First-principles data

According to hybrid DFT (HSE06), the (11-20) surface of BeZn3Se4 [R3m] (5.8 Å film) has a mean distance to the nearest neighbour of 2.326 Å, a distance between the film's outermost nuclei of 4.362 Å and a shortest distance between two atoms of 2.151 Å. At the r2SCAN+rVV10 level, P substituting for O (site 2 of 3) in Sr2MnGe2O7 [P-421m] (1 in 28) (remark: doubtful: it includes the strain energy of another functional's geometry) shows a substitution energy of 4.74 eV. According to DFT-PBEsol, Ga2Ti6C [Fm-3m] has a bulk modulus of 139 GPa. At the hybrid DFT (HSE06) level, neutral interstitial O (O_i) in cristobalite-type PNO [I2_12_12_1] (48-atom cell) shows a calculated widest gap near the Fermi level of 6.489 eV and a calculated gap between filled and empty levels of 6.489 eV. According to EAM (force field), the (11-20) facet of Ni3PdPt2 [P3m1] (6.7 Å film) has a surface energy of 2.14 J/m². According to TASK, a Br substitutional on O (Br_O) (site 4 of 5) in monoclinic La2SiO5 (1 in 40) has a net spin moment of the cell of 1 μB and a largest spin moment on one atom of 0.303 μB. At the DFT (LDA) level, Sr2Cu3S5 [Immm] shows a volume of 19.0 Å³ per atom. According to DFT-PBEsol, the (11-20) surface of Cd2Hg3S2Te3 [R3m] (4.4 Å film) has an ionization potential of 5.29 eV.